Simulation summary

- CuAu-type InGaAs2, beryllium–silicon defect pair (Be_Ga–Si_In), In and Ga in alternate (001) planes (the real alloy is mostly random), charge 0, atom: Be with 4 As at 2.29 to 2.41 Å, part of the defect: r2SCAN ΔSCF (remark: such values missed their lab check, which had only other elements; one k-point can split like atoms by about 0.3 eV; functionals differ on Be's initial-state shifts) initial-state Be 1s binding-energy shift with respect to the Be_Ga defect with charge -1 0.31 eV, Be 1s XPS shift due to final-state effects (referenced to beryllium substituting for gallium in the -1 charge state) 0.02 eV